First-principles data

We ran DFT-r2SCAN on a (010)-oriented surface of Sc<sub>3</sub>TiN<sub>4</sub> [Cmmm] and found that its specific surface energy is 1.4 J m-2.
When a (111)-oriented surface of ZnSi<sub>2</sub>PN<sub>5</sub> [Cm] is calculated with DFT-r2SCAN (remark: may be polar), the specific surface energy is 2.3 J m-2.
We ran DFT-r2SCAN on a (102)-oriented surface of Ni<sub>2</sub>Be<sub>6</sub>Si [I4<sub>1</sub>/amd] (nonmagnetic calculation) and found that its specific surface energy is 2.1 J m-2.
When a (110)-oriented surface of Ba<sub>2</sub>Pd [P4<sub>2</sub>/mnm] is calculated with DFT-r2SCAN, the specific surface energy is 0.4 J m-2.
When a (1-10)-oriented surface of Rb<sub>3</sub>ReO<sub>5</sub> [P-1] is calculated with DFT-r2SCAN, the specific surface energy is 0.2 J m-2.
We ran DFT-PBEsol on the (10-14) surface of TiWC2 [R-3m] and found that its specific surface energy is 2.8 J m-2.
We ran r2SCAN+rVV10 on the (0001) surface of V(OH)F [R3m] (remark: may be polar) and found that its specific surface energy is 0.5 J m-2.
When a (101)-oriented surface of Nb<sub>5</sub>SiSb<sub>2</sub> [I4/mcm] is calculated with r2SCAN+rVV10, the specific surface energy is 1.9 J m-2.
When a (13-4)-oriented surface of Na<sub>6</sub>Cd<sub>9</sub>TiSn<sub>2</sub>O<sub>18</sub> [C2] is calculated with DFT-r2SCAN, the specific surface energy is 0.7 J m-2.
When a (010)-oriented surface of Ba<sub>4</sub>MgGe<sub>2</sub>N<sub>6</sub> [Fddd] is calculated with DFT-r2SCAN, the specific surface energy is 0.7 J m-2.
When the (201) surface of Mg4AuGaSi [P4/mmm] is calculated with DFT-r2SCAN, the specific surface energy is 0.8 J m-2.
We ran DFT-r2SCAN on the (211) surface of Mg4Pd3Cu [Im-3m] and found that its specific surface energy is 1.3 J m-2.